Computed values

## CuBeAlSi2S7 [P31]
r2SCAN, harmonic results
min ω_opt(Γ) (r2SCAN, < 0 if imaginary): 45 1/cm
ω_max(Γ) (r2SCAN, no LO-TO splitting): 632 1/cm
lowest r2SCAN vibrational frequency among modes that double the unit cell (negative for an imaginary mode): 25 1/cm
largest imaginary phonon frequency (r2SCAN, given as negative, 0 if none): 0 1/cm
maximum phonon wavenumber at the r2SCAN level: 636 1/cm
r2SCAN phonon frequency averaged over all modes: 298 1/cm

## Cd₀.₆₈₇₅Zn₀.₃₁₂₅Se/Zn₀.₅Mg₀.₅Se₀.₈₇₅Te₀.₁₂₅ heterostructure (substrate: InP(001))
HSE06 with spin–orbit coupling results
CBM of the second layer relative to the first layer: 0.835 eV
VBM of the first layer relative to the second layer: 0.157 eV
calculated energy gap of the first layer: 1.56 eV
calculated energy gap of the second layer: 2.55 eV

## RuZr₃ [P4/mmm]
r²SCAN results
E_form: -0.32 eV/atom

## NiCuAl3 [P3m1]
PBEsol results
theoretical density: 4.84 g/cc
energy above the convex hull of competing phases: -9 meV atom⁻¹
total density of states (TDOS) at E_F: 0.20 per eV per atom

## AlNiY [P6̄2m]
r²SCAN results
net spin moment: 0.00 μB per atom

## KZnF₃(100) (Pm3̄m) deposited on CaHI(001) (P4/nmm)
r2SCAN+rVV10 results
work of separation: 0.371 J/m²
minimum distance across the interface d_min: 3.03 Å
interfacial dipole shift: 0.836 eV

## InY₂Ge₂ (2 1 0) surface [P4/mbm]
r²SCAN results
surface energy σ: 0.85 J/m²

## ZnPdF₆(0001) (R3̄) deposited on AlF₃(0001) (R3̄c)
r2SCAN+rVV10 results
work of separation: 1.97 J/m²
minimum distance across the interface d_min: 1.84 Å
interfacial dipole shift: -1.33 eV

## IrO₂(100) (P4₂/mnm) deposited on MgWO₄(010) (P2/c)
r2SCAN+rVV10 results
minimum distance across the interface d_min: 1.98 Å
interfacial dipole shift: 1.30 eV

## BeZr₃B₅ [Amm2]
r²SCAN results
bulk elastic modulus: 220 GPa

## Co₃FeSi₈ [Pm3̄m]
r²SCAN results
mean atomic volume: 12.6 Å3/atom

## Fm-3m LiCl(100) on F-43m ScNiSb(110)
r2SCAN+rVV10 with HSE06 band edges results
VBM of the film relative to the substrate: -5.10 eV
CBM of the film relative to the substrate: 2.43 eV

## TaSi₂(0001) (P6₄22) deposited on ScF₃(100) (Pm3̄m), lattice match 2
r2SCAN+rVV10 results
remark: this method failed a lab check: work of separation
work of separation: 0.688 J/m²

## half-Heusler FeTiSb
r²SCAN results
largest atomic magnetic moment: 2.04 μ_B
μ_0M: 0.21 T
absolute spin polarisation at the Fermi level: 84 %

## amorphous Al0.6Zr0.4O1.7 on 4H-SiC
r2SCAN with hybrid band edges results
remark: a learned potential made the glass; this method failed a lab check: barrier for electrons
CBM of the insulator relative to the semiconductor: 1.16 eV

## Ti₂AlN(0001) (P6₃/mmc) on top of Si(111) (Fd3̄m)
r2SCAN+rVV10 with HSE06 band edges results
remark: this method failed a lab check: a barrier's change between two metals on one substrate
Schottky barrier to the conduction band: 0.256 eV
Schottky barrier to the valence band: 0.859 eV

## TiBeN₂ [Pna2₁]
r2SCAN+rVV10 results
mean atomic volume: 9.6 Å3/atom

## MnGa(001) (P4/mmm) deposited on AlP(100) (F4̄3m)
r2SCAN+rVV10 results
remark: this method failed a lab check: work of separation
work of separation: 2.56 J/m²

## LaCsO₂ [R3̄m]
r²SCAN results
mean atomic volume: 21.2 Å3/atom

## RbBr(100) (Fm3̄m)/Tl₂PtCl₆(100) (Fm3̄m) heterojunction
r2SCAN+rVV10 with HSE06 band edges results
VBM of the film relative to the substrate: 0.263 eV
CBM of the film relative to the substrate: 3.06 eV

## perovskite calcium hafnate, start: r²SCAN
G0W0 from r2SCAN results
minimum direct G0W0 band gap (r2SCAN starting point): 6.88 eV
lowest direct bandgap relative to the fundamental bandgap (one-shot GW from r2SCAN): 0.00 eV

## Sb3Al on amorphous Al2O3
r²SCAN results
remark: a learned potential made the glass
workfunction of the detached gate metal: 4.35 eV
unrelaxed W_sep: 0.977 J/m²

## CaCl₂(010) (Pnnm) deposited on SiB₃(100) (Imma), lattice match 2
r2SCAN+rVV10 results
work of separation: 0.895 J/m²
minimum distance across the interface d_min: 1.89 Å
interfacial dipole shift: 0.107 eV

## Ir(001) on ZrO2(110) (polar orthorhombic hafnia structure)
r2SCAN+rVV10 results
remark: this method failed a lab check: a work of adhesion's change between two substrates
work of separation: 1.84 J/m²
W_ad (capped at 2γ_metal): 1.84 J/m²
contact angle (CA): 119 deg